DFT-LDA gives MnAlF5 (space group Cmcm) (spins ferromagnetic) (remark: doubtful: it includes the strain energy of another functional's geometry) an E<sub>form</sub> of -3.20 eV/atom.
PET-OMAD-S (machine-learned potential) gives PbSn<sub>4</sub>S<sub>5</sub> (space group I4/mmm, no. 139) a cell volume per atom of 24.0 Å³/atom.
DFT (PBEsol) gives Cr<sub>4</sub>MoN<sub>5</sub> (space group R-3m, no. 166) (remark: doubtful: it includes the strain energy of another functional's geometry) an E<sub>form</sub> of -0.67 eV/atom.
SCAN predicts that SrAgNiAs2 (space group I-4m2) (+1% biaxial strain in the (001) plane) has a DOS near E<sub>F</sub> (about ±0.2 eV) of 0.349 states/eV per atom.
DFT (PBEsol) predicts that CoNiAl2 (space group P4/mmm) (+2% biaxial strain in the (001) plane) has a cell volume per atom of 11.6 Å³/atom.
DFT (PBEsol) gives HfVRe (space group Imma, no. 74) a unit cell dimension a of 5.160 Å, a b-axis length of 5.189 Å, a unit-cell edge length c of 7.296 Å, a density of 14.13 g/cm^3, a mean nearest-neighbor separation of 2.729 Å and a minimum first-shell coordination distance d<sub>min</sub> of V of 2.580 Å.
DFT (PBEsol) predicts that CoAgCu (space group Imm2, no. 44) (at 1.5 GPa) has a magnetic moment of 0.53 Bohr magnetons per atom.
r2SCAN+D3(BJ) gives CdZn<sub>2</sub>S<sub>2</sub>Te (space group Imm2, no. 44) a calculated electronic band gap of 0.95 eV.
DFT (PBE) predicts that CuTaO<sub>3</sub> (space group R-3c, no. 167) has an E<sub>form</sub> of -2.00 eV/atom.
DFT (PBEsol) predicts that Ti3NiSi4 (space group Pm) has a cell volume per atom of 13.7 Å³/atom.
DFT (PBEsol) predicts that Ta<sub>2</sub>NbPO<sub>10</sub> (space group Pmm2, no. 25) (on the lattice of Ta2NbVO10) has a mean nearest-neighbor separation of 1.818 Å and a P-site bond length averaged over the 5 nearest neighbours of 1.743 Å.
DFT (PBE) gives CoCu<sub>3</sub> (space group Pmmm, no. 47) (+2% biaxial strain in the (001) plane) a calculated electronic band gap of 0.00 eV.
PBE+D3(BJ) gives TiPtS<sub>4</sub> (space group P2/m, no. 10) (remark: doubtful: the gap is so narrow that the bands may be inverted) a hole conductivity effective mass (directional harmonic mean) of 0.432 m_e.
PBE+U gives VFeP<sub>2</sub>O<sub>8</sub> (space group P2<sub>1</sub>/m, no. 11) a unit cell dimension a of 4.908 Å, a b-axis length of 5.901 Å, a unit-cell edge length c of 10.04 Å and a lattice parameter β (conventional cell) of 90.30 degrees.
DFT (PBE) gives a 2D form of AlOCl an electron affinity (EA) of 1.87 eV.
DFT (PBE) gives GaBSb<sub>2</sub> (space group C2/m, no. 12) (remark: doubtful) a ⟨v<sub>F</sub>⟩ of 9.752 10⁵ m/s.
DFT (PBEsol) predicts that LiCrS<sub>2</sub> (space group C2/m, no. 12) has an E<sub>form</sub> of -1.03 eV/atom.
DFT (PBE) gives Ag<sub>3</sub>Cu<sub>2</sub>NiSn<sub>2</sub> (space group Pm, no. 6) an E<sub>form</sub> of 0.05 eV/atom.
DFT (PBE) gives Cd<sub>3</sub>Al (space group I4/mmm, no. 139) (at 8 GPa) (remark: doubtful) a unit cell dimension a of 4.232 Å.
GW (G₀W₀@PBE) gives BaSrHf2O6 (space group R3m) a calculated direct band gap of 5.206 eV.
PET-OMat-S (machine-learned potential) gives TiNb<sub>2</sub>TaC<sub>4</sub> (space group P2/m, no. 10) (+1.2% biaxial strain in the (100) plane) a cell volume per atom of 11.3 Å³/atom.
PET-OMat-S (machine-learned potential) predicts that Ag<sub>2</sub>Cl (space group P-3m1, no. 164) has a shear modulus (VRH average) of 9.56 GPa, a VRH Young's modulus of 27.03 GPa, a C<sub>11</sub> of 56.96 GPa, a C<sub>12</sub> of 37.44 GPa, a C<sub>13</sub> of 51.48 GPa and a C<sub>33</sub> of 120.8 GPa.
r2SCAN+rVV10 predicts that BAs (space group P6<sub>3</sub>/mmc, no. 194) (-0.5% biaxial strain in the (0001) plane) has a frequency of the lowest Γ-point optical mode (negative values denote imaginary frequencies) of 27.46 cm⁻¹.
WC predicts that Hf2TiN3 (space group C2/m) (C2/m order) (remark: doubtful: it includes the strain energy of another functional's geometry) has an E<sub>form</sub> of -2.12 eV/atom.
DFT (PBE) gives a 2D form of ordered Mo<sub>0.75</sub>W<sub>0.25</sub>S<sub>2</sub> (+1.6% biaxial strain in its plane) an ionization potential of 5.76 eV.
PET-OMAD-S (machine-learned potential) predicts that Ta<sub>3</sub>Nb<sub>2</sub>VN<sub>6</sub> (space group P-6, no. 174) (+1% uniaxial strain along [0001], other dimensions held) has an E(ε) − E(0) of 2.008 meV per atom and a uniaxial tensile stress (negative in compression) of 5.829 GPa.
BLYP predicts that Co<sub>2</sub>NiCu (space group Cm, no. 8) (remark: doubtful: it includes the strain energy of another functional's geometry) has an E<sub>form</sub> of 0.13 eV/atom.
r2SCAN meta-GGA gives AuSi<sub>2</sub>N<sub>3</sub> (space group Cmc2<sub>1</sub>, no. 36) (-1.2% biaxial strain in the (100) plane) a longest Si bond length in the first coordination shell of 1.771 Å and a lattice strain Δd/d<sub>0</sub> of the (100) planes of 0.689 %.
DFT (PBEsol) gives Nb2V2GeSi (space group P4mm) a calculated electronic band gap of 0.00 eV.
CHGNet 0.3.0 (machine-learned potential) gives Hf3Nb2Cr3N8 (space group Pm) (+1.5% biaxial strain in the (100) plane) an E(ε) − E(0) of 2.506 meV per atom and a direction-averaged in-plane stress σ<sub>ip</sub> (positive for tension) of 2.415 GPa.
DFT (PBEsol) gives cubic antiperovskite Ba<sub>3</sub>NAs (+0.5% uniaxial strain along [111]) an E(ε) − E(0) of 0.114 meV per atom and a uniaxial tensile stress (negative in compression) of 0.300 GPa.
MACE-MPA-0 (machine-learned potential) predicts that AlGaSe3 (space group R32) has a cell volume per atom of 21.6 Å³/atom.